| compound | symmetry | functional | volume [Å³ per atom] |
|---|---|---|---|
| RhIrGe₂ | Pmn2₁, orthorhombic | r2SCAN | 15 |